Computed values

Compound; Symmetry; Method; Result
TaNiAl; Amm2; r2SCAN; "Ta 5d orbital occupancy per atom 4.1; centroid of the occupied Ta 5d PDOS (E_F = 0) -2.17 eV; Ni 3d orbital occupancy per atom 8.8; centroid of the occupied Ni 3d PDOS (E_F = 0) -2.42 eV; Al 3p orbital occupancy per atom 2.5; centroid of the occupied Al 3p PDOS (E_F = 0) -3.74 eV"
tetragonal AgPd2Mo; P4/mmm, no. 123; r2SCAN; "Mo 4d orbital occupancy per atom 5.1; centroid of the occupied Mo 4d PDOS (E_F = 0) -2.66 eV; Pd 4d orbital occupancy per atom 9.2; centroid of the occupied Pd 4d PDOS (E_F = 0) -3.24 eV; Ag 4d orbital occupancy per atom 9.8; centroid of the occupied Ag 4d PDOS (E_F = 0) -4.52 eV"
trigonal CrLiFr2Cl6; P-3m1, no. 164; r²SCAN+U+rVV10; "Cr 3d orbital occupancy per atom 4.5; barycentre of the filled part of the Cr 3d band referenced to the valence band edge E_v -1.77 eV; Cl 3p orbital occupancy per atom 5.6; barycentre of the filled part of the Cl 3p band referenced to the valence band edge E_v -1.41 eV"
tetragonal FeCa2SbO6; I4/m, no. 87; r²SCAN+U; "Fe 3d orbital occupancy per atom 5.6; barycentre of the filled part of the Fe 3d band referenced to the valence band edge E_v -5.62 eV; Sb 5s orbital occupancy per atom 0.6; barycentre of the filled part of the Sb 5s band referenced to the valence band edge E_v -8.24 eV; Sb 5p orbital occupancy per atom 1.0; barycentre of the filled part of the Sb 5p band referenced to the valence band edge E_v -4.85 eV"